Computed values

Task: estimate the HSE06 hybrid DFT result for Zn2SiO4 phase III.
Answer: calculated band-gap energy 4.66 eV
Measurements on Zn2SiO4 (willemite, R-3) find a band gap of 5.4 eV.

Q: What does r2SCAN meta-GGA give for La2RuSi3 [Fmmm, no. 69]?
A: The calculated band-gap energy is 0.00 eV.

Q: What does r2SCAN meta-GGA give for Y3PdCu [R3, no. 146]?
A: The calculated band-gap energy is 0.00 eV.

Task: estimate the HSE06 hybrid DFT result for Ge2TeSe [P2/m, no. 10].
Answer: calculated band-gap energy 0.34 eV

Q: What does HSE06 hybrid DFT give for MoPoO5 [P-1]?
A: The calculated band-gap energy is 3.71 eV.

Q: What does HSE06 hybrid DFT give for NdLuO3 [Pnma] (remark: 4f levels left out)?
A: The calculated band-gap energy is 6.16 eV.

Q: What does r2SCAN meta-GGA give for NaPt2Al4 [P-3m1, no. 164]?
A: The calculated band-gap energy is 0.00 eV.

Q: What does HSE06 hybrid DFT give for MgCdZn2Se4 [R3m, no. 160]?
A: The calculated band-gap energy is 2.03 eV.